First-principles data

Formula; Functional; Remark; Inverse interface capacitance with frozen ions [m²/F]; Added equivalent oxide thickness with frozen ions [Å]
AlGaN2(100) on top of copper(110); r2SCAN+rVV10; "an idealized interface; this method failed its lab check"; -2.1; -0.7
orthorhombic strontium zirconate (010) on top of copper(100); r2SCAN+rVV10; "an idealized interface; this method failed its lab check"; -0.9; -0.3